First-principles data

CsHgBr3 (cesium mercury bromide) (P3_121, No. 152) by r2SCAN+rVV10 → electrons per atom (filled shells, Cs 5p) 6.0, band centre from the valence band top (filled shells, Cs 5p) -6.94 eV, electrons per atom (filled shells, Hg 5d) 9.9, band centre from the valence band top (filled shells, Hg 5d) -5.84 eV, electrons per atom (filled shells, Br 4p) 5.6, band centre from the valence band top (filled shells, Br 4p) -1.46 eV
AuAsOSe (P21) by r2SCAN → electrons per atom (filled shells, O 2p) 4.8, band centre from the valence band top (filled shells, O 2p) -4.45 eV, electrons per atom (filled shells, Se 4p) 4.4, band centre from the valence band top (filled shells, Se 4p) -2.93 eV
Ba2CeAcSe4 (P2/m) by r2SCAN+rVV10 → electrons per atom (filled shells, Ba 5p) 6.0, band centre from the Fermi level (filled shells, Ba 5p) -14.43 eV, electrons per atom (filled shells, Ce 5d) 1.9, electrons per atom (filled shells, Ce 4f) 1.3, band centre from the Fermi level (filled shells, Ce 4f) -0.77 eV, electrons per atom (filled shells, Ac 6d) 2.2
AuF5 (gold fluoride) (C2/c, No. 15) by r2SCAN+rVV10 → electrons per atom (filled shells, Au 5d) 8.0, band centre from the Fermi level (filled shells, Au 5d) -5.03 eV, electrons per atom (filled shells, F 2p) 5.4, band centre from the Fermi level (filled shells, F 2p) -2.46 eV
Zr2V4Zn3C3 (zirconium vanadium zinc carbide) (C2/c, No. 15) by r2SCAN → electrons per atom (filled shells, Zr 4d) 3.1, band centre from the Fermi level (filled shells, Zr 4d) -2.55 eV, electrons per atom (filled shells, V 3d) 3.9, band centre from the Fermi level (filled shells, V 3d) -2.34 eV, electrons per atom (filled shells, Zn 3d) 9.9, band centre from the Fermi level (filled shells, Zn 3d) -7.13 eV
Ba2LaBiO6 (barium lanthanum bismuth oxide) (P2_1/c, No. 14) by r2SCAN → electrons per atom (filled shells, Ba 5p) 5.9, band centre from the valence band top (filled shells, Ba 5p) -10.54 eV, electrons per atom (filled shells, La 5d) 1.3, band centre from the valence band top (filled shells, La 5d) -1.89 eV, electrons per atom (filled shells, La 4f) 0.3, band centre from the valence band top (filled shells, La 4f) -0.92 eV
CaMnCuGe2 (calcium manganese copper germanide) (I-4m2, No. 119) by r2SCAN → electrons per atom (filled shells, Mn 3d) 5.6, band centre from the Fermi level (filled shells, Mn 3d) -3.20 eV, electrons per atom (filled shells, Cu 3d) 9.7, band centre from the Fermi level (filled shells, Cu 3d) -3.35 eV, electrons per atom (filled shells, Ge 4s) 1.5, band centre from the Fermi level (filled shells, Ge 4s) -9.05 eV
As3SbSn2Zn2 (C2, No. 5) by r2SCAN+rVV10 → electrons per atom (filled shells, Zn 3d) 10, band centre from the valence band top (filled shells, Zn 3d) -7.21 eV, electrons per atom (filled shells, Sn 5s) 1.3, band centre from the valence band top (filled shells, Sn 5s) -8.19 eV, electrons per atom (filled shells, Sn 5p) 2.3, electrons per atom (filled shells, Sb 5s) 1.7
LiTcO4·3H2O (P6_3mc, No. 186) by r2SCAN+rVV10 → electrons per atom (filled shells, Tc 4d) 4.2, band centre from the valence band top (filled shells, Tc 4d) -4.06 eV, electrons per atom (filled shells, O 2p) 4.8, band centre from the valence band top (filled shells, O 2p) -2.17 eV, electrons per atom (filled shells, H 1s) 0.3, band centre from the valence band top (filled shells, H 1s) -6.00 eV
Ni15ZnGe4 (nickel zinc germanide) (P4/mmm, No. 123) by r2SCAN → electrons per atom (filled shells, Ge 4p) 3.1, band centre from the Fermi level (filled shells, Ge 4p) -4.96 eV
ScAgIn (P63/mmc) by r2SCAN → electrons per atom (filled shells, In 5p) 2.7, band centre from the Fermi level (filled shells, In 5p) -2.45 eV
KLuMo2O8 (Pbcn) by r2SCAN → electrons per atom (filled shells, Mo 4d) 3.4, band centre from the valence band top (filled shells, Mo 4d) -3.86 eV, electrons per atom (filled shells, O 2p) 4.8, band centre from the valence band top (filled shells, O 2p) -2.13 eV
Cs2CuHgBr5 (cesium copper mercury bromide) (Cmc2_1, No. 36) by r2SCAN+rVV10 → electrons per atom (filled shells, Br 4p) 5.6, band centre from the valence band top (filled shells, Br 4p) -2.98 eV
CaCO3 (P321) by r2SCAN → electrons per atom (filled shells, C 2p) 1.4, band centre from the valence band top (filled shells, C 2p) -5.85 eV, electrons per atom (filled shells, O 2p) 4.9, band centre from the valence band top (filled shells, O 2p) -2.99 eV
C28H32Br2CuN8O2 (P-1) by r2SCAN+rVV10 → electrons per atom (filled shells, C 2p) 2.8, band centre from the valence band top (filled shells, C 2p) -5.06 eV, electrons per atom (filled shells, O 2p) 5.0, band centre from the valence band top (filled shells, O 2p) -4.25 eV, electrons per atom (filled shells, Br 4p) 5.7, band centre from the valence band top (filled shells, Br 4p) -0.73 eV
GdI2LaO2 (P4mm, No. 99) by r2SCAN+rVV10 → electrons per atom (filled shells, La 5d) 1.4, band centre from the valence band top (filled shells, La 5d) -2.74 eV, electrons per atom (filled shells, La 4f) 0.2, band centre from the valence band top (filled shells, La 4f) -1.81 eV, electrons per atom (filled shells, Gd 5d) 1.3, band centre from the valence band top (filled shells, Gd 5d) -2.69 eV
CsK2NpO5 (cesium potassium neptunium oxide) (Immm, No. 71) by r2SCAN → electrons per atom (filled shells, Cs 5p) 5.9, band centre from the valence band top (filled shells, Cs 5p) -7.16 eV, electrons per atom (filled shells, K 3p) 6.0, band centre from the valence band top (filled shells, K 3p) -12.25 eV, electrons per atom (filled shells, Np 6d) 1.8, band centre from the valence band top (filled shells, Np 6d) -3.08 eV
YNb2O6 (yttrium niobium oxide) (C2/m, No. 12) by r2SCAN → electrons per atom (filled shells, Y 4d) 1.1, band centre from the Fermi level (filled shells, Y 4d) -6.37 eV, electrons per atom (filled shells, Nb 4d) 2.7, band centre from the Fermi level (filled shells, Nb 4d) -6.70 eV, electrons per atom (filled shells, O 2p) 4.9, band centre from the Fermi level (filled shells, O 2p) -6.08 eV
NiSiF6·6H2O (R-3) by r2SCAN+U+rVV10 → electrons per atom (filled shells, Ni 3d) 8.2, band centre from the valence band top (filled shells, Ni 3d) -1.52 eV, electrons per atom (filled shells, H 1s) 0.3, band centre from the valence band top (filled shells, H 1s) -7.08 eV, electrons per atom (filled shells, Si 3p) 0.6, band centre from the valence band top (filled shells, Si 3p) -5.82 eV
C12H10Cl2N2O2 (P-1, No. 2) by r2SCAN+rVV10 → electrons per atom (filled shells, N 2p) 3.1, band centre from the valence band top (filled shells, N 2p) -4.29 eV, electrons per atom (filled shells, Cl 3p) 5.1, band centre from the valence band top (filled shells, Cl 3p) -3.20 eV
intermetallic Pd6GaAl5 (Immm, No. 71) by r2SCAN → electrons per atom (filled shells, Al 3p) 2.2, band centre from the Fermi level (filled shells, Al 3p) -4.37 eV
AlC3Nb4 MAX phase by r2SCAN → electrons per atom (filled shells, Nb 4d) 4.0, band centre from the Fermi level (filled shells, Nb 4d) -3.98 eV, electrons per atom (filled shells, Al 3p) 2.1, band centre from the Fermi level (filled shells, Al 3p) -3.24 eV, electrons per atom (filled shells, C 2p) 3.2, band centre from the Fermi level (filled shells, C 2p) -4.82 eV
AsFeO4 (I-4, No. 82) by r2SCAN+U → electrons per atom (filled shells, Fe 3d) 5.7, band centre from the valence band top (filled shells, Fe 3d) -4.85 eV, electrons per atom (filled shells, As 4s) 0.5, band centre from the valence band top (filled shells, As 4s) -8.49 eV, electrons per atom (filled shells, As 4p) 1.1, band centre from the valence band top (filled shells, As 4p) -4.39 eV
C14H12Co3N2O12 (P-1) by r2SCAN+rVV10 → electrons per atom (filled shells, C 2p) 2.3, band centre from the valence band top (filled shells, C 2p) -6.33 eV, electrons per atom (filled shells, O 2p) 4.8, band centre from the valence band top (filled shells, O 2p) -5.04 eV
LaSbO4 (P21/c) by r2SCAN → electrons per atom (filled shells, La 5d) 1.1, band centre from the valence band top (filled shells, La 5d) -2.14 eV, electrons per atom (filled shells, La 4f) 0.2, band centre from the valence band top (filled shells, La 4f) -1.15 eV, electrons per atom (filled shells, Sb 5s) 0.7, band centre from the valence band top (filled shells, Sb 5s) -7.71 eV
intermetallic Ti2Ir (Cmcm, No. 63) by r2SCAN → electrons per atom (filled shells, Ti 3d) 2.9, band centre from the Fermi level (filled shells, Ti 3d) -2.05 eV, electrons per atom (filled shells, Ir 5d) 7.9, band centre from the Fermi level (filled shells, Ir 5d) -3.89 eV
RbK2NpBr6 (rubidium potassium neptunium bromide) (P2_1/c, No. 14) by r2SCAN+U → electrons per atom (filled shells, Rb 4p) 6.0, band centre from the valence band top (filled shells, Rb 4p) -10.42 eV, electrons per atom (filled shells, K 3p) 6.0, band centre from the valence band top (filled shells, K 3p) -13.38 eV, electrons per atom (filled shells, Np 6d) 1.7, electrons per atom (filled shells, Np 5f) 4.2
intermetallic V9W4 (R-3m, No. 166) by r2SCAN → electrons per atom (filled shells, V 3d) 4.0, band centre from the Fermi level (filled shells, V 3d) -1.73 eV, electrons per atom (filled shells, W 5d) 5.0, band centre from the Fermi level (filled shells, W 5d) -2.26 eV
Ga2O16P5Rb (Pc, No. 7) by r2SCAN → electrons per atom (filled shells, Rb 4p) 6.0, band centre from the valence band top (filled shells, Rb 4p) -8.25 eV, electrons per atom (filled shells, Ga 4s) 0.5, band centre from the valence band top (filled shells, Ga 4s) -7.54 eV, electrons per atom (filled shells, Ga 4p) 0.8, band centre from the valence band top (filled shells, Ga 4p) -5.34 eV
Ca2Ag5Zn4 (Fmmm) by r2SCAN → electrons per atom (filled shells, Ag 4d) 9.9, band centre from the Fermi level (filled shells, Ag 4d) -5.15 eV, electrons per atom (filled shells, Zn 3d) 10, band centre from the Fermi level (filled shells, Zn 3d) -7.53 eV
C4HgMnN4S4 (I-4, No. 82) by r2SCAN → electrons per atom (filled shells, N 2p) 3.8, band centre from the valence band top (filled shells, N 2p) -4.00 eV, electrons per atom (filled shells, S 3p) 4.3, band centre from the valence band top (filled shells, S 3p) -2.58 eV
Y4GaSnN (yttrium gallium tin nitride) (Cmcm, No. 63) by r2SCAN → electrons per atom (filled shells, Sn 5s) 1.3, band centre from the Fermi level (filled shells, Sn 5s) -7.71 eV, electrons per atom (filled shells, Sn 5p) 3.3, band centre from the Fermi level (filled shells, Sn 5p) -2.18 eV, electrons per atom (filled shells, N 2p) 4.1, band centre from the Fermi level (filled shells, N 2p) -3.94 eV